Calculated properties

- Ti2ScAsO6 in #146: SevenNet-l3i5 (machine-learned potential) (remark: without LO-TO splitting) top zone-centre optical mode 628 cm^-1
- Al6O in R-3m, on the lattice of Ga6O: DFT-r2SCAN (remark: without LO-TO splitting) top zone-centre optical mode 698 cm^-1
- C5H12N2S in #14, at p = 1 GPa: MACE-MPA-0+D3(BJ) (machine-learned potential) (remark: without LO-TO splitting) top zone-centre optical mode 3197 cm^-1
- ordered ScSb0.5As0.5 in #166: DFT-PBEsol (remark: without LO-TO splitting) top zone-centre optical mode 255 cm^-1
- Ni6PdFe in #123: DFT (LDA) (remark: without LO-TO splitting) top zone-centre optical mode 296 cm^-1
- Fe2LaGe in #194: DFT-PBEsol (remark: without LO-TO splitting) top zone-centre optical mode 308 cm^-1
- BiInCd2O6 in #146: SevenNet-0 (machine-learned potential) (remark: without LO-TO splitting) top zone-centre optical mode 564 cm^-1
- RuVLiSi in #216: PET-OMat-S (machine-learned potential) (remark: without LO-TO splitting) top zone-centre optical mode 489 cm^-1
- LaTaP2 in R-3m: DFT-r2SCAN (remark: without LO-TO splitting) top zone-centre optical mode 358 cm^-1
- Bi2Sn2Ca in #194: DFT-HSE06 (remark: without LO-TO splitting) top zone-centre optical mode 168 cm^-1
- Nb7Ni in I4/mmm: MACE-MPA-0 (machine-learned potential) (remark: without LO-TO splitting) top zone-centre optical mode 200 cm^-1
- ScCuMg2S4 in #121: MACE-MPA-0 (machine-learned potential) (remark: without LO-TO splitting) top zone-centre optical mode 328 cm^-1
- C4H12AuN2O6 in #15, constrained to the C4H12CuN2O6 lattice: r2SCAN+D3(BJ) (remark: without LO-TO splitting) top zone-centre optical mode 3444 cm^-1
- Ca2MgSbBi in #36: GAM (remark: without LO-TO splitting) top zone-centre optical mode 242 cm^-1
- Nb4Ni3 in P6/mmm: PET-OMat-S (machine-learned potential) (remark: without LO-TO splitting) top zone-centre optical mode 361 cm^-1
- Cu3Pt2Ni in #47: EAM (force field) (remark: without LO-TO splitting) top zone-centre optical mode 264 cm^-1
- ZrAuPO5 in #15: MACE-MPA-0 (machine-learned potential) (remark: without LO-TO splitting) top zone-centre optical mode 1023 cm^-1
- W6MoTa in #65: DFT-PBEsol (remark: without LO-TO splitting) top zone-centre optical mode 242 cm^-1
- ZnCd5S3Se3 in #156: SevenNet-l3i5 (machine-learned potential) (remark: without LO-TO splitting) top zone-centre optical mode 266 cm^-1
- MoAlZrN3 in #107: MACE-MPA-0 (machine-learned potential) (remark: without LO-TO splitting) top zone-centre optical mode 538 cm^-1
- NiSr2O3F in #129: DFT-PBEsol (remark: without LO-TO splitting) top zone-centre optical mode 559 cm^-1
- AlGa2As3 in #119, (001) biaxial strain, ε = -1.2%: PET-OMat-S (machine-learned potential) (remark: without LO-TO splitting) top zone-centre optical mode 370 cm^-1
- rhombohedral TaBiBa2O6, at p = 3 GPa: DFT-PBEsol (remark: without LO-TO splitting) top zone-centre optical mode 781 cm^-1
- CoIrNb6 in #139: PET-OMat-S (machine-learned potential) (remark: without LO-TO splitting) top zone-centre optical mode 240 cm^-1